a-InGaZnO₄ obtained at a quenching rate of 270 K ps⁻¹, Zn atom (bonded to 4 O; 2.72 Å from the defect) at interstitial H (charge -1; as a hydroxyl; nearest metals Zn at 2.6 Å, Zn at 2.7 Å, Zn at 2.8 Å, In at 2.9 Å and In at 3.3 Å); LAK on r2SCAN geometries (remark: such values missed their lab check; a learned potential made the glass; metals trap two of the electrons, and in HSE06 such forms are almost never as stable as charge +1; includes a lasting rearrangement of the glass); C_Q(⁶⁷Zn) -20.2 MHz